DFT results

monoclinic Ni4GeSi3 in P21/m / SevenNet-0 (machine-learned potential) / lowest optical phonon at the zone centre (negative if imaginary): 79.71 cm⁻¹
trigonal CdZnO2 in P3m1 / PET-OMat-S+D3(BJ) (machine-learned potential) / lowest optical phonon at the zone centre (negative if imaginary): 66.99 cm⁻¹